chlorine incorporated in place of oxygen in an amorphous In-Zn-O network (In-to-Zn ratio of 1 to 2), O site originally coordinated by two Zn at 1.96 and 2.03 Å and two In at 2.06 and 2.46 Å by DD-PBE0 (remark: a learned potential made the glass; not checked against measurements; one site in one model; includes a lasting rearrangement of the glass) → reaction energy of filling the O vacancy (negative if favourable) (from ½Cl2, charge 0 when empty and +1 when filled, Fermi level at the conduction band minimum) -1.21 eV
N on O's site in amorphous Ga-Zn oxide (Ga:Zn = 1:2), at an O site originally bonded to Ga at 1.86 Å, Ga at 1.88 Å, Zn at 1.96 Å by DD-PBE0 (remark: a learned potential made the glass; not checked against measurements, and a related check on crystals missed; one site in one model) → reaction energy of filling the O vacancy (negative if favourable) (from ½N2, charge 0 when empty and -1 when filled, Fermi level at the conduction band minimum) -1.45 eV, reaction energy of filling the O vacancy (negative if favourable) (from ½N2, charge +2 when empty and -1 when filled, Fermi level at the conduction band minimum) -3.55 eV
N on O's site in amorphous Ga-Zn oxide (Ga:Zn = 1:5), mean over sites by DD-PBE0 (remark: a learned potential made the glass; not checked against measurements, and a related check on crystals missed) → reaction energy of filling the O vacancy (negative if favourable) (from ½N2, charge +2 when empty and -1 when filled, Fermi level at the conduction band minimum) -2.02 eV
substitutional F at the O site in a-InGaZnO with In:Ga:Zn = 1:3:6, O site with Ga–O = 1.93 Å and Zn–O = 1.96, 1.99, 2.05 Å before defect formation by HSE06 (relaxed in HSE06) (remark: a learned potential made the glass; not checked against measurements; one site in one model; includes a lasting rearrangement of the glass) → reaction energy of filling the O vacancy (negative if favourable) (from ½F2, charge 0 when empty and +1 when filled, Fermi level at the conduction band minimum) -4.81 eV, reaction energy of filling the O vacancy (negative if favourable) (from ½F2, charge +2 when empty and +1 when filled, Fermi level at the conduction band minimum) -4.66 eV
substitutional N at the O site in a-InGaZnO with In:Ga:Zn = 1:4:1, at an O site with original Ga–O bond lengths of 1.85, 1.91 and 2.01 Å by HSE06 (remark: a learned potential made the glass; not checked against measurements, and a related check on crystals missed; one site in one model; includes a lasting rearrangement of the glass) → reaction energy of filling the O vacancy (negative if favourable) (from ½N2, charge 0 when empty and -1 when filled, Fermi level at the conduction band minimum) -0.56 eV, reaction energy of filling the O vacancy (negative if favourable) (from ½N2, charge +2 when empty and -1 when filled, Fermi level at the conduction band minimum) -0.59 eV
fluorine incorporated in place of oxygen in an amorphous Ga-Zn-O network (Ga-to-Zn ratio of 1 to 1), avg. of 3 sites, 1 Ga + 3 Zn around the substituted O position by HSE06 (remark: a learned potential made the glass; not checked against measurements) → reaction energy of filling the O vacancy (negative if favourable) (from ½F2, charge 0 when empty and +1 when filled, Fermi level at the conduction band minimum) -4.09 eV, reaction energy of filling the O vacancy (negative if favourable) (from ½F2, charge +2 when empty and +1 when filled, Fermi level at the conduction band minimum) -5.14 eV